DFT results

We ran rev-vdW-DF2 on the band of the bend of OH bonded to Si (the 2nd highest in wavenumber of 3 such; one mode per cell) at the reacting site after the step O-H* + Si(nPr)(OMe)3 → O-Si(OMe)3* + C3H8 on α-cristobalite SiO₂(101) surface with 4.9 single silanol groups per nm² (1.6 nm² cell) (remark: such values missed their lab check in r2SCAN+rVV10; the product may have lower forms) and found that its wave number (harmonic) is 1004 cm⁻¹.